Computed values

With LAK on r2SCAN geometries, we obtain for an H atom (neighbours In at 1.81 Å (which has 5 O), Zn at 1.81 Å (4 O); nearest O at 2.63 and 2.86 Å) at an O vacancy holding one H (charge 0; as H on metal; the missing O was bonded to 1 In, 1 Ga and 1 Zn; nearest metals Zn at 1.7 Å, In at 2.0 Å, Ga at 2.4 Å, Ga at 3.4 Å and Ga at 3.6 Å) in a-InGaZnO4 (cooling rate 3 K/ps) (remark: a learned potential made the glass; this form is never the stable one in HSE06) a s-orbital spin population in the atom's PAW sphere of 0.002 electrons.